Calculations on a Cl atom (bonded to Ge; accepting an H bond from O; one of 3 alike) of intact adsorbed GeCl4 on amorphous HfO2 with 6.7 OH per nm² (coverage 0.84 per nm²) with PBEsol ΔSCF on r²SCAN+rVV10 geometries (remark: its lab check passed, but had no case like this; one small patch, and a learned potential made the glass; at best metastable, as a reacted form is lower) yield a Cl 2p3/2 core ionization energy (relative to the vacuum level of the surface with no adsorbate, calibrated using one experimental peak) of 203.02 eV.